Calculations on HfCl4 on alpha-cristobalite SiO2(101) bearing 4.9 surface Cl per nm² (coverage 0.61 per nm², intact) with r²SCAN+rVV10 yield a q_ads (Bader, net) of -0.01 e and an adsorption-induced vacuum level shift of 0.24 eV.

With PBEsol on HSE06 geometries, we obtain for an O vacancy adjacent to a Ge vacancy in rutile GeO2 [P42/mnm, no. 136] (charge -1, spin 1/2, about Cs symmetry, nucleus: O with 2 Ge at 1.90 to 1.91 Å, with the most spin) a ¹⁷O isotropic hyperfine coupling constant of -18.9 MHz, a ¹⁷O dipolar hyperfine coupling T (A∥ = a_iso + 2T) of -83.8 MHz, an e²qQ/h for ¹⁷O of -5.91 MHz and a spin density integrated over the atom's Voronoi cell of 0.568 electrons.

Calculations on an isolated slab with 4 metal-atom layers built from bulk ferroelectric Pca21 HfO2 in the (111) orientation (polar axis c, with 4 H2O taken up on each face and 1 × (H⁺ taken off on the positive face and H⁺ added on the negative face) per 45 Å² cell) with r²SCAN+rVV10 (remark: not checked against measurements) yield a deviation of the cation interplanar spacing d_1,2 from its bulk value (planes indexed from the surface with positive polarization charge) of 0.2 %, a deviation of the cation interplanar spacing d_2,3 from its bulk value (planes indexed from the surface with positive polarization charge) of 0.0 % and a deviation of the cation interplanar spacing d_3,4 from its bulk value (planes indexed from the surface with positive polarization charge) of -0.3 %.

Calculations on Ir(CH2CHCH2)2(a) → Ir(CH2CHCH2)(CH2CHCH)(a) + H(a) on the Ir(111) facet with rev-vdW-DF2 (remark: the barrier may be far too high, as the path may not begin at the reactant's lowest pose) yield a dTS(C-H), breaking bond of 1.50 Å, an absolute value of the transition-state imaginary frequency, frozen slab of 687 cm^-1, a q_ads(TS), net Bader charge of -0.02 e and a ΔZPE‡ (forward) of -0.12 eV.

Calculations on gaseous PtMe2 (name: dimethylplatinum) with ωB97M-V without VV10//ωB97X-D3(BJ) yield a μ of 0.43 D.

Calculations on a Si vacancy in hafnon (HfSiO4) (net spin 2 μB at charge -2 and 1 μB at charge -3) with r2SCAN (remark: one charge is never the lowest (negative U); the spin is unsure) yield a configuration coordinate displacement ΔQ for the -2/-3 transition of 4.29 amu^½ Å and a largest single-atom relaxation between charge states -2 and -3 of 0.25 Å.

With r²SCAN-D4//ωB97X-D3(BJ), we obtain for the gas-phase ion-pair formation e⁻ + iPrOH → iPr⁺ + OH⁻ + e⁻ (parent molecule: isopropanol) (remark: not checked against measurements) a thermochemical reaction threshold ΔE(0 K) of 9.52 eV.

With r2SCAN, we obtain for a Zn atom (bonded to 4 O; 1.97 Å from the defect) at an O vacancy (charge +2; the missing O was bonded to 2 Ga and 1 Zn; nearest metals Ga at 1.8 Å, Zn at 2.0 Å, Ga at 2.7 Å, Zn at 3.0 Å and Zn at 3.5 Å) in amorphous In-Ga-Zn oxide (In:Ga:Zn = 1:3:6) (remark: such values missed their lab check; a learned potential made the glass; includes a lasting rearrangement of the glass) a nuclear quadrupole coupling constant C_Q of ⁶⁷Zn of 37.0 MHz and an electric field gradient asymmetry parameter of 0.67.

Calculations on an O atom (neighbours Ga at 1.82 Å (which has 3 O), Ga at 1.88 Å (5 O), Zn at 2.22 Å (5 O); 3.01 Å from the defect) at an O vacancy (charge +1; the missing O was bonded to 1 In and 2 Ga; nearest metals Ga at 1.8 Å, Ga at 1.9 Å, In at 2.7 Å, Zn at 3.4 Å and In at 3.5 Å) in amorphous indium gallium zinc oxide with an atomic ratio of In:Ga:Zn = 1:3:2 with HSE06 on r²SCAN geometries (remark: a learned potential made the glass; this form is never the stable one in HSE06) yield a s-projected atomic spin population (PAW sphere) of 0.007 electrons and a p spin population ρp inside the atom's PAW sphere of 0.058 electrons.

Calculations on a neutral C atom on As's site in bare GaAs(001)-c(4×4)α (1.28 nm² cell) with r²SCAN+rVV10 (remark: this method missed its lab check; may include the trapping of the dopant's carrier) yield a segregation energy from the eighth atomic layer to the sixth atomic layer (negative if favourable) of 0.02 eV.

With optB88-vdW//rev-vdW-DF2, we obtain for the reaction Ru(acac)2(CO)2* + O* → Ru(acac)2(CO)* + CO2* on Ru(0001) (acac: acetylacetonate) (remark: this method puts whole depositions too far uphill) a reaction energy E_rxn, non-interacting separate adsorbates of 0.13 eV.

Calculations on gas-phase elimination of atomic hydrogen from SnH2I2⁺ yielding SnHI2⁺ with ωB97M-V//ωB97X-D3(BJ) (remark: not checked against measurements) yield an E_diss at 0 K of 1.42 eV.

With r²SCAN-D4//ωB97X-D3(BJ), we obtain for the reaction Y(SiH3)Cl2(g) + e⁻ → YCl2⁻(g) + SiH3(g) (remark: not checked against measurements) a thermochemical reaction threshold ΔE(0 K) of 1.11 eV.

With RPBE, we obtain for N interstitial at a prismatic ⟨a⟩ edge dislocation in hexagonal Co [P63/mmc, no. 194] (Burgers vector 1/3⟨11-20⟩, line along [0001], glide plane (1-100), one defect per 8.2 Å of line) (remark: the same calculation in r2SCAN missed its lab check in other metals) a segregation energy to the dislocation, sign chosen so that positive means attraction of 0.52 eV.

With a collision-limit estimate on PBE0-D3(BJ) with Lindemann falloff, we obtain for the gas-phase reaction CH2C(OH)CHCO → CH2C(O)CHCO + H (remark: not checked against measurements) a log10 of the upper limit to the rate constant in s⁻¹ at 300 °C in 100 Pa of N2 of -12.8.

With LDA on r²SCAN+rVV10 geometries, we obtain for a short-circuited WN(0001)/HfO2(111)/WN(0001) capacitor with a polar Pca2_1 film and N-terminated electrodes (6 cation planes thick, NiAs-type WN strained to fit the film, abrupt single-domain model, polarization counted from cubic fluorite) (remark: the same calculation in HSE06 missed its lab check; the electrode is strained by up to 5.0%; an electrode reconstructed) a φBn at the interface where P points from the electrode into the film of 1.68 eV, a φBn at the interface where P points from the film into the electrode of 2.50 eV, a hole Schottky barrier height with polarization pointing away from the interface of 2.60 eV and a hole SBH at the interface on the head side of the polarization vector of 1.78 eV.